CoAg2Cu2Al5 [Cm]; PET-OMat-S (machine-learned potential); bulk modulus B 99 GPa
CH4N2O [P21212], at 2 GPa; PET-MAD-S 1.6+D3(BJ) (machine-learned potential) (remark: without LO-TO splitting); highest Γ-point phonon frequency 3602 cm⁻¹
triclinic C₂₄H₁₀F₂₄N₁₀Ir₂ [P1̄]; rVV10; volume 12.1 Å³/atom
orthorhombic vanadium oxydibromide (VOBr₂) [Immm], ↑↓↑↓ spin stacking of (110) planes; r²SCAN+D3(BJ); magnetic moment 0.00 Bohr magnetons per atom
LuAu2 [P6/mmm]; PBEsol; density of electronic states g(E) within roughly 0.2 eV on either side of the Fermi level 0.621 states/eV per atom; mean Fermi speed 5.925 10⁵ m/s
cubic platinum pernitride (PtN₂) [Pa3̄], (001) in-plane biaxial strain of -1.6%; TASK (remark: doubtful); directional harmonic mean hole mass ⟨1/mh*⟩⁻¹ 0.246 m0
orthorhombic CH₃BrClF [Pnma]; LDA; calculated band-gap energy 2.42 eV
orthorhombic TiRh₆Al₅ [Cmmm]; optPBE-vdW; density of electronic states g(E) within roughly 0.4 eV on either side of the Fermi level 0.515 states/eV per atom
Co6VSi4 [P-6m2]; r²SCAN (remark: doubtful); magnetic moment 0.28 Bohr magnetons per atom
cubic Sr₆AlInO₂ [Fm3̄m], (001) in-plane biaxial strain of +0.75%; PBEsol; density of electronic states g(E) within roughly 0.2 eV on either side of the Fermi level 0.969 states/eV per atom; strain energy per atom 0.262 meV per atom; average in-plane stress (σxx + σyy)/2 (tensile > 0) 0.301 GPa
Cs6OSe2 [P-3m1]; LDA; average electron effective mass 0.33 m0
Mo4ReS9Te [Cm], -0.8% biaxial strain in the (001) plane; rVV10; magnetic moment 0.03 Bohr magnetons per atom
hexagonal Pd₆HfGe₄ [P6̄m2]; PET-OMat-S (machine-learned potential); heat of formation -0.54 eV atom⁻¹
monoclinic BaIn₄Bi₂ [C2/m]; SG4 (remark: doubtful: it includes the strain energy of another functional's geometry); heat of formation -0.23 eV atom⁻¹
WAg2Co [Cmcm]; HSE06; density of electronic states g(E) within roughly 0.2 eV on either side of the Fermi level 0.477 states/eV per atom
rhombohedral Y₆WS₁₂ [R3̄], (0001) in-plane biaxial strain of -1.6%; HSE06; calculated lowest direct bandgap 1.487 eV; directional harmonic mean hole mass ⟨1/mh*⟩⁻¹ 0.604 m0; strain energy per atom 4.856 meV per atom; average in-plane stress (σxx + σyy)/2 (tensile > 0) -2.052 GPa
orthorhombic PbVS₃ [Cmc2₁], ↑↓↑↓ spin stacking of (001) planes; LC-ωPBE; largest local spin magnetic moment μ_spin 1.049 μB
orthorhombic Fe₅B₂ [Cmmm]; rVV10; magnetic moment 1.47 Bohr magnetons per atom
orthorhombic Rb₄ZrTiAs₄ [I222], constrained to the Rb₄ZrTiSb₄ lattice; PBEsol+DMFT; largest long-lived d-shell local moment in the paramagnetic state 0.000 μB; largest instantaneous d-shell moment m_inst 1.537 μB
rhombohedral Co₃Ni [R3̄m]; MEAM (force field); elastic tensor component C44 79.32 GPa; νH 0.310; longitudinal sound velocity vl (polycrystalline) 6.029 km s⁻¹; vt (polycrystal) 3.160 km s⁻¹; θD^el 473.0 K
CsCl-type IrGa [Pm3̄m]; PET-MAD-S 1.6 (machine-learned potential); E − E(Pnma) -88.46 meV per atom
orthorhombic Cd₃HgTe₄ [Fmm2], -0.75% [110] uniaxial strain; HSE06; first-shell Cd bond distance (max.) 2.841 Å
orthorhombic LaCoH₅ [Immm], 4 GPa; PBEsol+DMFT; largest long-lived d-shell local moment in the paramagnetic state 0.201 μB; largest instantaneous d-shell moment m_inst 1.309 μB; m*/m_band 1.480
cubic Cs₃YF₆ [Fm3̄m]; r²SCAN (remark: doubtful); directional harmonic mean hole mass ⟨1/mh*⟩⁻¹ 1.421 m0
SnPbCd2Br4I4 [P-1], +2.25% biaxial strain in the (100) plane, other dimensions held; rVV10; directional harmonic mean hole mass ⟨1/mh*⟩⁻¹ 1.362 m0; strain energy per atom 4.605 meV per atom; average in-plane stress (σxx + σyy)/2 (tensile > 0) 0.840 GPa
rhombohedral ZrHfO₄ [R3̄m]; PBE0@PBE; calculated lowest direct bandgap 6.290 eV
Tl2TeCl4Br2 [I4/mmm]; HSE06; heat of formation -0.78 eV atom⁻¹
hexagonal Al₂Br₃I₃ [P6̄], 3 GPa; HSE06+D3(BJ); calculated band-gap energy 3.30 eV
monoclinic Ir₂Ni₂Ge₃Si [Pm], (010) in-plane biaxial strain of +1.5%; PET-MAD-S 1.6 (machine-learned potential); volume 14.5 Å³/atom
tetragonal ThPb [P4/mmm]; HSE06; calculated band-gap energy 0.00 eV
triclinic Sc₂Al₃SiGe [P1̄], P1̄-type order, 100% pairs of dissimilar atoms; LDA (remark: doubtful: it includes the strain energy of another functional's geometry); E − E(Cm ordering) 0.546 meV per atom
monoclinic Mg₆Te₅Se [C2/m]; PBEsol; heat of formation -0.89 eV atom⁻¹